Au3CuHf2 (P4mm, #99) was studied in GGA-PBEsol, where its bulk elastic modulus equals 169 GPa.
The (100) surface of BeZnS2 (Pna21) (6.2 Å film) was studied in r²SCAN, where its CBM depth below vacuum equals 2.8 eV.